1. ordered In$_{0.875}$Ga$_{0.125}$Se$_{0.5}$S$_{0.5}$ [P3m1]: SCAN+rVV10 mean electron effective mass 0.19 m_e
2. C$_{18}$H$_{12}$N$_4$ [P$\bar{1}$], (001) biaxial strain, ε = +1.5%: r2SCAN+rVV10 mean electron effective mass 1.69 m_e
3. beta-plumbous oxide [Pbcm], (100) biaxial strain, ε = +2.4%: r2SCAN+rVV10 mean electron effective mass 0.35 m_e
4. Zn$_3$PbTe$_4$ [R3m]: DFT (PBEsol) mean electron effective mass 0.46 m_e